Simulation summary

A (110)-oriented surface of NaLiSiH6 [F-43m] (film 10.0 angstroms in thickness) was studied in DFT-LDA, where its electron affinity equals 3.20 eV.

A (001) film of PbSe (roughly 9 Å in thickness, outermost Pb sites occupied by Ge) was studied in SCAN, where its electron affinity equals 4.64 eV.

A sheet of GeBiSbTe4 [R3m] (layer number N = 1) was studied in r²SCAN (remark: doubtful), where its electron affinity equals 4.05 eV.

Within r²SCAN, a (001) film of Sc2InN3 (about 10 Å thick ({110} on the underlying cubic axes), with Y for the outermost Sc) is found to have an electron affinity of 2.05 eV.